DFT results

r²SCAN+rVV10 gives Na2LiAlF6 (space group Pnma) a formation energy of -3.42 eV per atom.

DFT-r2SCAN predicts that tetragonal intermetallic YPdPt2 (space group P4/mmm, no. 123) has a formation energy of -1.01 eV per atom.

DFT-r2SCAN predicts that tetragonal lanthanum platinum silicide LaPtSi3 (space group I4mm, no. 107) has a density of 7.56 g/cm³, an energy above competing phases of -1 meV/atom, a cohesive energy of 5.61 eV/atom and a states at Fermi level of 0.25 per eV per atom.

DFT-r2SCAN gives cubic intermetallic LuPdPtSn (space group F-43m, no. 216) a formation energy of -0.95 eV per atom.

r²SCAN+D4 gives triclinic yttrium gold chloride YAu2Cl7 (space group P1, no. 1) a volume of 26.9 Å³ per atom.

DFT-HSE06 gives Ba9Nb2O8(PO4)4 (space group P-3m1) a calculated band gap of 6.53 eV.

DFT-r2SCAN gives tetragonal CuGaSi2As4 (space group I-4, no. 82) an electron effective mass of 0.17 electron masses.

DFT-PBEsol gives RuBe2Al (space group Fm-3m) a density of 5.65 g/cm³ and a states at Fermi level of 0.41 per eV per atom.